First-principles data

According to r2SCAN, an In vacancy with added 2 H near the interface of amorphous HfO2 on amorphous In2O3 (0.8 Å into the amorphous In2O3 from interface 1) (remark: one site in one model; a metastable level in HSE06; the glass itself may hold the carrier; the same calculation in HSE06 missed its lab check) has an E(0/-1) − EV, with EV of amorphous In₂O₃ of 0.28 eV.